crystal; symmetry; case; theory; remark; on-site force constant along the stiffest axis (all other atoms fixed) [eV/Å²]; middle eigenvalue of the on-site force-constant matrix with all other atoms held fixed [eV/Å²]; smallest eigenvalue of the on-site force-constant matrix with all other atoms held fixed [eV/Å²]
4H-SiC; -; native Si interstitial, 4H polytype, charge +4, C3v symmetry, atom: the defect's Si, with 4 C and 6 Si as neighbours; DFT (r2SCAN); -; 32.6; 32.3; 32.2
c-Si; -; Al interstitial defect, charge +1, Td symmetry, atom: the defect's Al, with 10 Si as neighbours; DFT (r2SCAN); -; 8.24; 8.19; 8.16
monoclinic HfO₂; P2₁/c, monoclinic; N replacing O complexed with Al replacing Hf, charge +3, at a 3-fold site of O, C1 symmetry, atom: the defect's N, with 2 O, 1 Al and 1 Hf as neighbours; DFT (r2SCAN); -; 51.4; 32.2; 8.63
alpha-quartz SiO2; P3221; F on O's site next to F on O's site, charge 0, C1 symmetry, atom: the defect's F with the longer distance to its nearest Si, with 1 Si as neighbours; DFT (r2SCAN); the structure may be metastable in r2SCAN; 31.9; 5.87; 2.54